Task: estimate the r2SCAN result for K6HF5 [C2/m].
Answer: enthalpy of formation -2.5 eV atom⁻¹

Q: What does r2SCAN give for CoMn₃P₄ [Pm, monoclinic]?
A: The enthalpy of formation is -0.5 eV atom⁻¹.

Q: What does r2SCAN give for EuF₈Li₂Y [I-4, tetragonal]?
A: The enthalpy of formation is -3.9 eV atom⁻¹.

Q: What does r2SCAN+U+rVV10 give for BiI₆TlV [P312, trigonal]?
A: The enthalpy of formation is -0.6 eV atom⁻¹.

Q: What does r2SCAN+rVV10 give for H₈Mg₅O₉ [P-3m1, trigonal]?
A: The enthalpy of formation is -2.0 eV atom⁻¹.

Task: estimate the r2SCAN result for Co₃P₂Y [C2/m, monoclinic].
Answer: enthalpy of formation -0.8 eV atom⁻¹

Task: estimate the r2SCAN result for VRhP [P-62m].
Answer: enthalpy of formation -0.9 eV atom⁻¹

Task: estimate the r2SCAN result for DyErO₂S [P3m1, trigonal].
Answer: enthalpy of formation -3.6 eV atom⁻¹